## IrAl<sub>2</sub>(10-10) [P-62m], thickness t = 12.3 Å
TM results
density of states within about 0.2 eV of the Fermi energy: 0.356 states/eV per atom

## MgZr<sub>3</sub>Rh<sub>4</sub>(11-20) [R-3m], thickness t = 9.1 Å
GGA-PBEsol results
density of states within about 0.2 eV of the Fermi energy: 0.604 states/eV per atom

## MnRuNiAl(110) [F-43m], thickness t = 6.2 Å
GGA-PBEsol results
density of states within about 0.2 eV of the Fermi energy: 1.008 states/eV per atom
spin polarization near the Fermi level: 18.43 %
maximum site-projected spin moment: 3.319 μ_B

## Hf<sub>2</sub>AlB<sub>6</sub>, thin (10-10)-oriented layer, approximately 9 Å in thickness, {11-20}-oriented with respect to the parent hexagonal axes
HSEsol+SOC results
density of states within about 0.2 eV of the Fermi energy: 0.295 states/eV per atom

## Cu<sub>4</sub>MnSe<sub>4</sub> [I-42m]
GGA-PBEsol results
density of states within about 0.2 eV of the Fermi energy: 0.349 states/eV per atom
spin polarization near the Fermi level: 92.04 %
Hill shear modulus: 27.18 GPa
Hill Young's modulus E<sub>H</sub>: 72.77 GPa
c<sub>11</sub>: 100.8 GPa
c<sub>12</sub>: 58.55 GPa

## YHfIr2 [P4/mmm]
LDA results
density of states within about 0.2 eV of the Fermi energy: 0.649 states/eV per atom
mean Fermi velocity ⟨v<sub>F</sub>⟩: 3.650 10⁵ m/s

## Sr<sub>5</sub>Si<sub>4</sub>(010) [C2/m], thickness t = 4.8 Å
HISS results
density of states within about 0.2 eV of the Fermi energy: 0.533 states/eV per atom

## K2NiF4-type K<sub>2</sub>CoF<sub>4</sub>(001) [I4/mmm], thickness t = 13.0 Å
MS-B86bl results
density of states within about 0.2 eV of the Fermi energy: 0.570 states/eV per atom
spin polarization near the Fermi level: -100 %
maximum site-projected spin moment: 2.733 μ_B